First-principles data

H-transfer step from adsorbed NH2 to the Ru(10-11) surface, NH2* → NH* + H* by harmonic transition-state theory on RPBE//rev-vdW-DF2 → log10(kf/s⁻¹) at 200 °C 6.0, log10(kf/s⁻¹) at 300 °C 7.3, log10(kf/s⁻¹) at 400 °C 8.2, log10 kb (s⁻¹ per site, unit coverages) at 300 °C 2.1
amorphous In-Ga-Zn oxide (In:Ga:Zn = 5:1:6), O atom (bonded to 2 In and 1 Ga; 2.94 Å from the defect) at an O vacancy (charge +2; the missing O was bonded to 3 In; nearest metals In at 2.3 Å, In at 2.5 Å, In at 3.0 Å, In at 3.2 Å and In at 3.3 Å) by HSE06 on r²SCAN geometries (remark: such values missed their lab check; a learned potential made the glass; includes a lasting rearrangement of the glass) → ¹⁷O C_Q 6.98 MHz
oxygen interstitial in melt-quenched amorphous InGaZnO4 (3 K/ps), charge -2, as an oxide ion, with O bonded to Ga at 1.81 Å, Ga at 1.86 Å, In at 2.12 Å by DFT (r2SCAN) (remark: a learned potential made the glass) → highest harmonic frequency from a partial Hessian of the defect atoms only 710 cm-1, QTAIM charge of that O atom -1.31 e
bare RuAl (110) substrate, Cl atom (bonded to Ru of the surface) of intact adsorbed SnCl4, coverage 1.00 per nm² by RPBE ΔSCF on r²SCAN+rVV10 geometries (remark: not checked against measurements; partly dissociated, with a bond stretched by over 18%; at best metastable, as a reacted form is lower) → Cl 2p3/2 binding energy plus the adsorbate-free surface's work function minus the 2p3/2 binding energy of Cl bonded to Sn in gaseous SnCl4 -3.98 eV
c-Si, substitutional tellurium atom paired with a single vacancy (Te_Si–V_Si), net spin 1 μB at charge -1 and 0 μB at charge -2 by hybrid DFT (HSE06) (remark: it has rearranged away from the named sites) → transition level ε(2-/-) measured from the VBM 1.07 eV, transition level ε(2-/-) measured down from the CBM 0.06 eV
gaseous OPh, name: phenoxyl radical by PBE0-D3(BJ)//ωB97X-D3(BJ) (remark: not checked against measurements) → vertical IE 8.81 eV, EA_vert 2.05 eV, vertical detachment energy of the anion 2.19 eV
TiN(111) slab capped by a complete O plane in place of the next N plane, with one O–H bond per three capping O atoms, N atom (in C6H20N3Sn, which has no bond to the surface; bonded to H, 2 C and Sn; donating an H bond to O; one of 2 alike) of reacted Sn(NMe2)4 (split into C6H20N3Sn (with H2 from the slab, with no bond to the surface) and C2H7N (with H from the slab, with no bond to the surface)), coverage 1.08 per nm² by RPBE ΔSCF on r²SCAN+rVV10 geometries (remark: its lab check passed, but had no case like this; an idealized termination; other products may be lower; the hole is probably overscreened in this small cell) → N 1s binding energy (referenced to the Fermi level, calibrated to one measured line) 400.44 eV, N 1s core-level shift with respect to the substrate line 3.22 eV
4H-SiC, nickel at the silicon position (Ni_Si), 4H polytype, charge +1, spin 1/2, on the hexagonal site of Si, about Cs symmetry, nucleus: Si with 4 C at 1.87 to 1.89 Å, 3.13 Å from the atom with the most spin, mean of 2 alike by r²SCAN on HSE06 geometries → local spin population from Voronoi analysis 0.014 electrons
the product complex of the gas-phase ligand exchange MoO2Br2 + Al(C2H5)3 → MoO2(C2H5)Br + Al(C2H5)2Br, singlet by ωB97X-D3(BJ) → r_Mo–Br (bond cleaved in the reaction) 2.83 Å, molybdenum-bromine bond order from Mayer analysis for the bond that the reaction breaks 0.52, r_Al–C (bond cleaved in the reaction) 4.11 Å, aluminum-carbon bond order from Mayer analysis for the bond that the reaction breaks 0.00, separation of the molybdenum and carbon atoms between which the reaction forms a bond 2.09 Å, Mayer bond order of the new Mo–C bond made by the reaction 1.09
a-HfO2 on monolayer WSe2, Se atom (bonded to 3 W at 2.52 to 2.56 Å; 3.0 Å from the defect's centre; 1.8 Å into the monolayer WSe2 from the interface) at a Se vacancy (charge -2; 1.6 Å into the monolayer WSe2 from the interface) in a stack by r²SCAN ΔSCF on HSE06+D3(BJ) geometries (remark: atoms' shifts narrowly missed their lab check; one small model of the interface) → core-level Se 3d binding-energy shift (relative to the mean line inside the monolayer WSe2 without the defect) -0.72 eV
alpha-GaN, palladium diffusing interstitially, path: the lowest for long-range travel within one plane, charge +2 by DFT (r2SCAN) (remark: a change of spin could lower the barrier; a rival form or path lies close; the supercell may bias an open shell's anisotropy; not checked against measurements) → lowest principal component of the activation elastic dipole tensor, transition state minus the orientation average of the ground state (positive if the crystal expands) 0.8 eV, ΔP2 (ΔP1 ≤ ΔP2 ≤ ΔP3), principal values of the saddle-point elastic dipole minus the orientation-averaged ground-state dipole, positive = expansive 4.4 eV, max. principal value of the migration dipole tensor, transition state minus orientational average of the ground state (> 0 for expansion) 7.0 eV
Pca21-phase HfO2 doped with 6.25% Gd and 3.12% Ti (cation-site basis) and containing 1.56% compensating O vacancies (O-site basis), stress-free, one quasi-random Hf29Gd2TiO63 cell, uniform polarization reversal with oxygen crossing the cation planes, through Pbcm by DFT (r2SCAN) (remark: not checked against measurements) → ΔEsw (switching barrier) 162.0 meV per formula unit, energy of the switched state relative to the initial state, with the dopant sites unchanged 8.5 meV per formula unit, spontaneous polarisation along c, taken as half the switched charge 69.2 μC/cm²
N-adsorbed Cu(111) (θ = 9.1 N/nm², initially adsorbate-free surface), 0.66 nm² cell by r²SCAN+rVV10 (remark: a rebuilt layer, which a real surface needn't reach) → mean net atomic charge (Bader) before modification, surface Cu that gains 2 added N neighbors -0.03 e, Q_Bader (mean, after modification) of surface Cu bonded to 2 added N 0.50 e, mean interatomic distance, prior to modification, along the Cu–Cu back bonds that stay intact, for surface Cu binding 2 added N 2.513 Å, avg. Cu-Cu back bond length, modified surface, intact bonds, surface Cu with 2 added N 2.616 Å
GaAs (001) (beta2(2x4) reconstruction, otherwise clean), reaction PH3(g) + CH3* → PH2* + CH4(g) (exchange with a surface group; the molecule's H atom bonds to the surface group's C atom, and the rest of the molecule stays on the surface) at a surface Ga atom at the trench's edge, a neighbouring As bears H, 2.55 nm² cell by ωB97M-V//r²SCAN+rVV10 (remark: not checked against measurements) → adsorption energy before reaction (negative if bound) -0.78 eV, ΔE_rxn from the separated reactants to the separated products 0.02 eV, E(adsorbed products) − E(separated reactants), before desorption -0.28 eV, energy needed to release the adsorbed product into the gas phase 0.30 eV
Ti(CH3)2 adsorbate on Al3Ti(110), Al-terminated by rev-vdW-DF2 (remark: this method missed its lab check) → E_f [reference phases: Ti(s), CH4(g), H2(g)] 0.57 eV
initially unpassivated InP(110) with chlorine adsorbed to an areal density of 10.9 atoms/nm², reaction HCl(g) → Cl(surface) + 1/2 H2(g), 1.47 nm² cell by HSE06//r²SCAN+rVV10 (remark: r2SCAN+rVV10 missed its lab check on metals; a rebuilt layer, which a real surface needn't reach) → average reaction energy from zero to this coverage -0.48 eV
TiSi2 (space group Fddd), with a the shortest axis and c the longest by PBEsol on rescaled r²SCAN geometries (remark: not checked against measurements) → bulk ballistic G/A along [100] (T = 300 K) 0.672 ×10¹⁵ S/m²
In-Ga-Zn oxide (amorphous, 3:1:2 metal atomic ratio), Ga atom (bonded to 4 O; 2.43 Å from the defect) at interstitial H (charge +1; as a hydroxyl; nearest metals Ga at 2.4 Å, In at 2.6 Å, In at 2.6 Å, Zn at 2.7 Å and In at 2.8 Å) by LAK on r²SCAN geometries (remark: such values missed their lab check; a learned potential made the glass) → nuclear quadrupole coupling constant C_Q of ⁷¹Ga -10.1 MHz
oxygen vacancy in amorphous indium–gallium oxide (In:Ga atomic ratio 1:1), 180-atom sample no. 8, Fermi level at the conduction band minimum, against ½O2 by DD-PBE0 (remark: a learned potential made the glass; not checked against measurements) → E_form,min + E_mig (long-range), charge +2 4.45 eV
a-SiO2 (normal density, bond-switching model), reaction Si-O + H2O → Si-OH + H-O of one molecule with one Si-O bond, at one 1.62 Å bond picked as typical, with the attacked Si bonded to 4 O, and the leaving O to 2 Si at an angle of 157° to the bond by transition-state theory on r²SCAN+rVV10 (remark: not checked against measurements; the glass is a bond-switching model; rough, as the saddle's unstable mode wasn't resolved; no tunnelling or back reaction) → pre-exponential factor including the ZPE term at 900 °C (log10 of the value in s⁻¹) 11.6
cubic MgO (space group No. 225), gallium at the magnesium position (Ga_Mg), charge -1, atom: O with 5 Mg at 1.95 to 2.11 Å and 1 Ga at 2.32 Å, 2.3 Å from the defect by r²SCAN ΔSCF (remark: such values missed their lab check) → O 1s core-level shift (CLS) referenced to the ideal bulk crystal -1.28 eV, initial-state term of ΔEB(O 1s) (defective minus perfect crystal) -0.80 eV, final-state contribution to the O 1s core-level shift relative to the perfect crystal -0.48 eV
Pd6 cluster adsorbed on clean alpha-Al2O3(0001), unreacted with the surface by rev-vdW-DF2 (remark: the same calculation in r2SCAN+rVV10 missed its lab check; the flat form isn't level) → energy of the heaped or upright form less the flat-lying form -0.09 eV
amorphous In-Ga-Zn oxide (In:Ga:Zn = 2:1:3), In atom (bonded to 5 O and 1 H; to 6 O without the defect; 2.04 Å from the defect) at an O vacancy holding two H (charge 0; as two H on metals; the missing O was bonded to 1 In, 1 Ga and 2 Zn; nearest metals Ga at 1.9 Å, Zn at 2.1 Å, Zn at 2.1 Å, In at 2.4 Å and Zn at 3.3 Å) by HSE06 on r²SCAN geometries (remark: such values missed their lab check, which had only other elements; a learned potential made the glass) → ¹¹⁵In quadrupolar coupling constant C_Q 208 MHz
baddeleyite-type HfO2, lutetium at the hafnium position (Lu_Hf), net spin 1 μB at charge 0 and 0 μB at charge -1 by hybrid DFT (HSE06) (remark: the same atoms are lower as another defect) → mass-weighted structural difference ΔQ = (Σ mi ΔR_i²)^½ between charge states 0 and -1 3.12 amu^½ Å, maximum atomic displacement between charge states 0 and -1 0.16 Å
dissociative (e,2e) reaction of gas-phase SnClBr2 leading to neutral SnBr2 and the Cl⁺ ion by ωB97M-V//ωB97X-D3(BJ) (remark: not checked against measurements) → thermodynamic threshold energy at 0 K 14.94 eV
monoclinic β-Ga2O3 (C2/m) with 2.5% of the Ga atoms replaced by Ce (9.5×10²⁰ cm⁻³), periodic array of neutral dopants, site beside 6 O, at the undoped r2SCAN lattice, no spin-orbit coupling by LAK on r²SCAN geometries (remark: not checked against measurements; dopant states pin the Fermi level, so the carrier count is an estimate) → mean energy of the second-lowest majority-spin Ce f level in the conduction band (above the valence band edge) 5.39 eV, bottom of the second-lowest majority-spin Ce f level in the conduction band (above the valence band edge) 5.19 eV, top of the second-lowest majority-spin Ce f level in the conduction band (above the valence band edge) 5.56 eV, filling of the second-lowest majority-spin Ce f level in the conduction band 0.0 %, share on Ce of the second-lowest majority-spin Ce f level in the conduction band 88 %
polar o-HfO2 with 3.12% of the cations replaced by Ba and 1.56% of the O sites left vacant as compensation, stress-free, one quasi-random Hf31BaO63 cell, uniform polarization reversal with the polar and spacer layers swapping roles by DFT (r2SCAN) (remark: the same calculation in r2SCAN+rVV10 missed its lab check; another path to the same state is lower; real films switch at far lower fields) → intrinsic coercive field from max. dE/dP along the path, forward switching 15.8 MV/cm, theoretical intrinsic coercivity from the steepest slope of the polarization-reversal path, backward 11.4 MV/cm
rutile TiO2 with 2 Al for Ti and 1 O vacancy in 16 formula units, lowest arrangement found, (110) film at +1% biaxial strain, space group Cm, the ideal rutile cell's axes a ≤ b by DFT-PBEsol (remark: the same calculation in PBEsol on the r2SCAN+rVV10 structure missed its lab check; the rutile cell can't hold a distortion that may lower it; for one orientation of the dopants) → electronic contribution to the permittivity along a 6.14, optical dielectric constant along the b axis 6.14, optical-frequency dielectric constant for E ∥ c 7.42
amorphous In-Ga-Zn oxide (In:Ga:Zn = 1:2:1), O atom (neighbours In at 2.05 Å (which has 5 O), In at 2.11 Å (5 O), In at 2.14 Å (4 O); 3.02 Å from the defect) at an O vacancy (charge 0; the missing O was bonded to 1 In and 2 Ga; nearest metals In at 1.6 Å, Ga at 1.7 Å, Ga at 2.9 Å, In at 3.1 Å and Zn at 3.4 Å), 1 eV broadening, energy scale calibrated to ZnO's measured peak by r²SCAN with a full core hole (remark: such values missed their lab check; a learned potential made the glass; includes a lasting rearrangement of the glass) → oxygen K-edge XAS onset (0.25 Mb cross-section threshold) 530.92 eV, center of mass of the O K-edge XAS spectrum between 528 and 548 eV 538.47 eV, energy of the 1st of 4 peaks in the oxygen K-edge X-ray absorption spectrum 532.1 eV, hν at the 2nd of 4 O K-edge absorption maxima 534.1 eV, energy of the 3rd of 4 peaks in the O K-edge XAS spectrum 538.0 eV, oxygen K-edge absorption peak energy (4th of 4 peaks) 539.7 eV
substrate-free brookite-type TiO2 film ((001) orientation, 6 cation layers), indexed on a 9.2 × 5.4 × 5.1 Å cell, with 5 HF taken up on each face per 50 Å² cell by one-shot HSE06 on r²SCAN+rVV10 orbitals and geometries (remark: not checked against measurements; some molecules are loosely bound and turn easily; sensitive to the arrangement of H; the k-mesh can miss a band edge) → ionisation potential averaged over the two faces 8.41 eV
substitutional nitrogen at the O site in the 180° polarization domain wall lying on (010) in Pca2_1 HfO2, with the tetragonal pattern kept and the polar layers in register, charge -1, defect at (0.25, 0.25, 0.25) of the non-polar parent's cell, 4-fold O site, one defect per 53 Å² of wall, wall moving with oxygen staying in its cation tetrahedron by HSE06 on r²SCAN+rVV10 geometries (remark: not checked against measurements; uncorrected for its images' field, which can attract the wall) → domain-wall step barrier through the defect, easier direction 0.200 eV, domain-wall step barrier through the defect, harder direction 0.437 eV, overall energy barrier for the domain wall to pass the defect, easier direction 0.449 eV, largest overall uphill energy for the domain wall to get past the defect, harder of the two directions 0.453 eV
Rh(acac)2 + O → Rh(CH3C(O)CHC(CH2)O)(acac) + OH (all species adsorbed on Rh(211)), acac: acetylacetonate by RPBE//rev-vdW-DF2 (remark: the barrier may be too low, as DFT didn't follow the whole path) → activation barrier with respect to the separately adsorbed reactants 1.55 eV